r2SCAN+rVV10 predicts that the reaction O-H* + Ru(tmm)(CO)3 → O-Ru(CO)3(tmm·H)* (Ru(tmm)(CO)3 = tricarbonyl(trimethylenemethane)ruthenium) at a full inhibitor layer of CF3COOH (bound by CF3COOH + OH* → C2O2F3* + H2O; 3.4 per nm²), less one molecule per cell, on amorphous SiO$_2$ with 4.1 OH/nm² (surface cell area 1.45 nm²) (remark: not checked against measurements; from a constrained structure, not a true saddle; one patch of a glass that a learned potential made; the slab has a lower form) has a ΔE‡ relative to the separated reactants of 0.64 eV, an activation barrier relative to the adsorbed state of 1.29 eV and a change in transition-state energy on inhibition, inhibited minus uninhibited, most favourable site on each surface of 0.47 eV. r2SCAN+rVV10 predicts that the reaction Ru(EtCp)2 → C14H17Ru* + H* (by C-H scission; Ru(EtCp)2 = bis(ethylcyclopentadienyl)ruthenium) at a full inhibitor layer of ethanethiol (bound by EtSH → C2H5S* + ½ H2; 6.3 per nm²), less one molecule per cell, on Ru(0001) (clean surface) (surface cell area 1.57 nm²) (remark: not checked against measurements; an unconfirmed saddle) has a ΔE‡ relative to the separated reactants of 0.48 eV, an activation barrier relative to the adsorbed state of 1.13 eV and a change in transition-state energy on inhibition, inhibited minus uninhibited, most favourable site on each surface of 2.77 eV.